Simulation summary

At the DFT (r2SCAN) level, monoclinic Mg4ZnCdO6 (Pm) (+1% biaxial strain in the (001) plane, other dimensions held) (remark: doubtful) shows a reciprocal of the direction-averaged inverse hole effective mass of 1.656 mₑ.

At the DFT-PBEsol level, trigonal AlYO3 (P3m1) (at 4.5 GPa) shows a reciprocal of the direction-averaged inverse hole effective mass of 1.249 mₑ.

At the DFT-PBE level, rhombohedral ordered Cd0.5Zn0.5Te (R3m) shows a reciprocal of the direction-averaged inverse hole effective mass of 0.152 mₑ.

At the revPBE level, tetragonal KLaHfO4 (P4/nmm) (remark: doubtful) shows a reciprocal of the direction-averaged inverse hole effective mass of 6.223 mₑ.

At the DFT (r2SCAN) level, orthorhombic K3TaNb2O9 (Amm2) (+4.5% biaxial strain in the (100) plane) shows a reciprocal of the direction-averaged inverse hole effective mass of 1.723 mₑ, an energy relative to the unstrained structure of 24.93 meV/atom and a ⟨σ∥⟩ (tension positive) of 5.659 GPa.

At the DFT-PBEsol level, tetragonal Sr2Pb2ZrSnTi2O12 (I4mm) (-3% biaxial strain in the (110) plane, other dimensions held) (remark: doubtful) shows a reciprocal of the direction-averaged inverse hole effective mass of 1.496 mₑ.

According to DFT (r2SCAN), hexagonal ordered MoSe1.5Te0.5 (P-6m2) (P3m1 order with 15% unlike pairs) has a reciprocal of the direction-averaged inverse hole effective mass of 1.043 mₑ.

At the optB88-vdW level, rhombohedral ordered CdSe0.2Te0.8 (R3m) (-1.2% biaxial strain in the (0001) plane) shows a reciprocal of the direction-averaged inverse hole effective mass of 0.128 mₑ.

According to DFT (r2SCAN), orthorhombic ordered InCl0.5Br0.5 (Amm2) has a reciprocal of the direction-averaged inverse hole effective mass of 0.269 mₑ.

According to DFT (LDA), tetragonal ordered GeSe0.75Te0.25 (P4mm) has a reciprocal of the direction-averaged inverse hole effective mass of 0.102 mₑ.

At the DFT-PBE level, monoclinic CsRbLi4Cl6 (C2/m) (-0.5% biaxial strain in the (001) plane) shows a reciprocal of the direction-averaged inverse hole effective mass of 1.253 mₑ, an energy relative to the unstrained structure of 0.258 meV/atom and a ⟨σ∥⟩ (tension positive) of -0.238 GPa.

At the DFT (LDA) level, NaLiTaVO6 (R3) shows a reciprocal of the direction-averaged inverse hole effective mass of 2.616 mₑ.

At the DFT (LDA) level, trigonal PbHgS2 (P3m1) shows a reciprocal of the direction-averaged inverse hole effective mass of 0.602 mₑ.

According to PBEsol+U, orthorhombic ordered PbHf0.5Ti0.5S3 (Pmm2) (remark: doubtful: it relaxed to a cell whose proportions differ from the given one's by over 8%) has a reciprocal of the direction-averaged inverse hole effective mass of 0.630 mₑ.

At the LAK level, inverse spinel magnesium orthostannate (Imma) (remark: doubtful) shows a reciprocal of the direction-averaged inverse hole effective mass of 2.207 mₑ.

According to DFT (r2SCAN), In2O3 (C2/m) (-2% biaxial strain in the (100) plane) (remark: doubtful) has a reciprocal of the direction-averaged inverse hole effective mass of 3.087 mₑ.